Computed values

According to DFT-HSE06, the C-Zn pair (C_Si–Zn_Si) in c-silicon (μ_tot(q = -1) = 1 μB, μ_tot(q = -2) = 0 μB) (remark: such values missed their lab check) has a luminescence band width at 0 K for capture of an electron by the defect with charge -1 of 0.16 eV.
According to B3LYP-D4/C-PCM, the second transition state in the aqueous cleavage of the Si-Si bond of SiH(OH)-SiH2 in the ring SiH(OH)(SiH2)3 (a cluster model of amorphous silicon) by water (3 further explicit waters, in pure water, direct path with no adduct; at this point: 2 H transfers) has a Si-Si bond distance (bond to the leaving group) of 4.113 Å and an imaginary frequency (absolute value) of 486 cm-1.